Calculations on the reaction Ru(tmm)(CO)2* + H2 → RuH(CO)2(tmm·H)* (and then RuC6H8O2 leaves to the gas) on amorphous HfO2 with 6.7 OH per nm², carrying the product of Ru(tmm)(CO)3 → Ru(tmm)(CO)2* + CO (1.19 nm² cell, gas at 10 Pa) with transition-state theory on r2SCAN+rVV10 (remark: not checked against measurements; an upper limit; one patch of a glass that a learned potential made) yield a log10(net TOF / s⁻¹) at 150 °C, without competing reactions of -4.2, a log10(net TOF / s⁻¹) at 250 °C, without competing reactions of -2.6, a log10(net TOF / s⁻¹) at 350 °C, without competing reactions of -1.6 and a log10(net TOF / s⁻¹) at 450 °C, without competing reactions of -0.8.